DFT results

amorphous form of InGaZnO4, O atom (bonded to 2 In and 1 Ga; 3.96 Å from the defect) at an O vacancy holding one H (charge +1; as H on metal; the missing O was bonded to 1 In, 1 Ga and 2 Zn; nearest metals Zn at 2.1 Å, Ga at 2.1 Å, In at 2.1 Å, Zn at 2.3 Å and Zn at 3.3 Å) | r2SCAN (remark: such values missed their lab check; a learned potential made the glass) | nuclear quadrupole coupling constant C_Q of ¹⁷O: 3.70 MHz | ηQ: 0.20